Within HSEsol, an atomically thin sheet of ZrP₂O₆F₂ [P3̄m1] (1 ML) is found to have an electron affinity of 3.2 eV. Within r²SCAN, the (010) surface plane of ordered Mg₀.₅Cd₀.₅Se [Cm] (4.3-Å-thick slab) is found to have an electron affinity of 3.4 eV. The (100) surface plane of Be₃ZnO₄ [I4̄2m] (4.0-Å-thick slab) was studied in PBEsol, where its electron affinity equals 6.6 eV. Within MS-B86bl, the (001) surface plane of SrGeSe₃ [C2/m] (14.1-Å-thick slab) is found to have an electron affinity of 3.2 eV. The (010) surface plane of In₃AsS₃ [Cm] (6.1-Å-thick slab) was studied in PBEsol, where its electron affinity equals 4.5 eV. Within HSE06, the (001) surface plane of PdTeI [P4₂/mmc] (11.2-Å-thick slab) is found to have an electron affinity of 5.5 eV. Within PBEsol, the (11-20) surface of BaNbRhO6 [P312] (5.3 Å film) is found to have an electron affinity of 5.3 eV. Within r²SCAN+rVV10, an atomically thin sheet of H₃OBr [R3m] (1 ML) (remark: doubtful) is found to have an electron affinity of 2.1 eV. Within vdW-DF3-opt1, the (110) surface plane of PbSn₂SSe₂ [I4/mmm] (14.8-Å-thick slab) is found to have an electron affinity of 4.0 eV. Within r²SCAN+D3(BJ)-ATM, the (010) surface plane of ordered Cd₀.₂₅Hg₀.₂₅Zn₀.₅Te [Cm] (11.1-Å-thick slab) is found to have an electron affinity of 3.7 eV. A neutral S vacancy (VS) (4-fold site) in a sheet of Sn₂S₃ (30-atom host supercell) was studied in HISS, where its electron affinity equals 4.4 eV. A neutral S vacancy (VS) (next to 2 As) in a sheet of AsS₂ (30-atom host supercell) was studied in HSE06 (remark: doubtful), where its electron affinity equals 3.5 eV. The (101̄0) surface plane of Cs₃Cl₂Br [P3̄m1] (8.6-Å-thick slab) was studied in HSE06@PBE, where its electron affinity equals 1.5 eV. The (101) surface of Zr2TiO6 [P42/mnm] (8.5 Å film) was studied in LDA, where its electron affinity equals 4.3 eV. A (010)-cut slab of Cr₂O₃ (thickness: approx. 8 Å) was studied in PBEsol (remark: not the ground state), where its electron affinity equals 3.8 eV. Within HSE12, the (110) surface plane of Zn₂PAt [I4̄2d] (8.5-Å-thick slab) is found to have an electron affinity of 3.2 eV. Within PBEsol, the (010) surface plane of Ag₃BrI₂ [Imm2] (13.5-Å-thick slab) is found to have an electron affinity of 4.2 eV. Within LDA, an atomically thin sheet of Sb₂Te₃ [P3̄m1] (thickness of 3 layers) is found to have an electron affinity of 4.6 eV. The (112̄0) surface plane of Pb₃SSe₂ [P3̄m1] (4.3-Å-thick slab) was studied in r²SCAN, where its electron affinity equals 3.0 eV. The (100) surface plane of LaSeCl [Pnma] (7.5-Å-thick slab) was studied in PBEsol, where its electron affinity equals 4.0 eV. The (112̄0) surface plane of SrOs₂O₆ [P3̄1m] (10.6-Å-thick slab) was studied in vdW-DF (remark: doubtful: the cells may differ in a second way, such as a distortion that only some of them made, so their differences needn't come from the stated change), where its electron affinity equals 4.5 eV. A neutral S vacancy (Vac(S)) (next to 1 Nb and 2 V) in a sheet of VMoNbS₆ (27-atom host supercell) was studied in HISS (remark: doubtful: the k-points may have missed a band edge, or a crossing of bands), where its electron affinity equals 5.8 eV. Within LDA, the (100) surface of In4GaN5 [Imm2] (6.9 Å film) is found to have an electron affinity of 4.9 eV. A (010)-cut slab of OsTe₂ (roughly 13 Å in thickness, outermost Te sites occupied by Se) was studied in LDA, where its electron affinity equals 4.9 eV. Within WC, the (110) surface of SnPtS2Te2 [Imm2] (10.8 Å film) is found to have an electron affinity of 4.9 eV. The (101) surface of Cd2GeSe4 [I-42m] (15.7 Å film) was studied in PBEsol, where its electron affinity equals 4.4 eV. Within r²SCAN, the (110) surface plane of In₃P₂Sb [Cmc2₁] (12.7-Å-thick slab) is found to have an electron affinity of 3.9 eV. Within HSE06, the (010) surface plane of ordered In₀.₂Ga₀.₈As₀.₈Sb₀.₂ [Cm] (4.1-Å-thick slab) is found to have an electron affinity of 3.5 eV. Within LDA, the (010) surface of Ga3Al2N2Sb3 [Cm] (5.7 Å film) is found to have an electron affinity of 4.6 eV. Within HISS+SOC, the (100) surface of Ba4Bi2S [C2/m] (12.3 Å film) is found to have an electron affinity of 2.0 eV. Within PBEsol, the (110) surface of HgZn2S3 [Cmc21] (7.6 Å film) is found to have an electron affinity of 4.2 eV. The (100) surface plane of Cs₂AgBiCl₆ [I4/m] (7.5-Å-thick slab) was studied in HSE06, where its electron affinity equals 3.3 eV.